Computed values

r2SCAN on r2SCAN+rVV10 geometries gives a free-standing (101) slab of tetragonal (P42/nmc) HfO<sub>2</sub> with 6 cation layers (orientation referred to a 3.6 Å × 3.6 Å × 5.2 Å cell, uncovered faces, each 45 Å² cell containing 1 Ca in place of central-layer Hf plus 1 O vacancy) (remark: not checked against measurements; the doped film is only metastable) a solution energy (taking up rock-salt CaO and giving off monoclinic HfO2) of -0.173 eV per Ca and an unsigned change in vacuum-level step relative to the undoped film of 0.24 eV.